DFT results

[r2SCAN+rVV10] Ibam SiSe2(010) on Pnma MoO3(100): separation work = 0.136 J m-2, closest atomic contact across the interface = 3.14 Å, potential step due to the interface dipole = -0.751 eV
[r2SCAN+rVV10] Pm-3m SrTl(100) on top of I-42d CuPN2(101) (remark: this method failed a lab check: work of separation): separation work = 3.09 J m-2
[r2SCAN+rVV10] Imma MgB7(010) on top of Pnma LaLuO3(001): separation work = 2.21 J m-2, closest atomic contact across the interface = 1.44 Å, potential step due to the interface dipole = 0.107 eV
[r2SCAN+rVV10] Fm-3m TiC(100) on top of I-42m Ag2BaGeS4(001) (remark: this method failed a lab check: work of separation): separation work = 0.704 J m-2
[r2SCAN+rVV10] R-3m LiPb(11-20) on I-42m Cu2CdSiTe4(110) (remark: this method failed a lab check: work of separation): separation work = 0.775 J m-2
[r2SCAN+rVV10] I-42m Cu2ZnGeSe4(001) on Pm-3m SrTiO3(100): separation work = 0.918 J m-2, closest atomic contact across the interface = 1.92 Å, potential step due to the interface dipole = -0.201 eV
[r2SCAN+rVV10] Pmc2_1 InGaN2(100) [wurtzite (11-20)] on top of C2/c V2Se9(110): separation work = 0.984 J m-2, closest atomic contact across the interface = 1.70 Å, potential step due to the interface dipole = -0.316 eV
[r2SCAN+rVV10] Im-3m Fe(110) on top of Fm-3m Rh(111), fit 2: separation work = 5.54 J m-2, closest atomic contact across the interface = 2.48 Å, ΔΦ (Fe relative to Rh) = -0.115 eV